DFT results

PET-OMAD-S (machine-learned potential) run on magnesium platinum boride Mg2Pt4B [Cmmm], at 12 gigapascals finished: volume per atom = 13.8 Å³/atom
rev-vdW-DF2 run on tin oxide SnO [Pmn21], under +4.5% shear between [100] and [001] finished: computed E_g (direct) = 2.060 eV [observed: unstrained SnO (P4/nmm): smallest direct gap 2.27 eV]
r2SCAN run on Cd2GeP4Si [I-4] finished: harmonic average of the effective mass of holes over crystal directions = 0.270 m₀
r2SCAN run on C5Si3TaZr [Cm] finished: computed band gap = 0.00 eV